Computed values

DyKO2(10-17) slab [R-3m] / r2SCAN meta-GGA / γ_surf 0.77 J/m²
NbSb2SiTi4(001) slab [I4/mcm] / r2SCAN meta-GGA / γ_surf 1.59 J/m²
Mg3MoN4 [Pmn21], (110) surface / r²SCAN+rVV10 / γ_surf 1.44 J/m²
Gd3In3Pd2(11-20) slab [P-62m] / r2SCAN meta-GGA / γ_surf 1.15 J/m²
Al3FeLu2(11-20) slab [R-3m] / r2SCAN meta-GGA / γ_surf 1.63 J/m²
WZn3 [Pm-3m], (211) surface / r2SCAN meta-GGA / γ_surf 2.19 J/m²
AlB2-type CaGa2(10-11) slab [P6/mmm] / r2SCAN meta-GGA / γ_surf 0.85 J/m²
Ge3Nb5(112) slab [I4/mcm] / r2SCAN meta-GGA / γ_surf 2.02 J/m²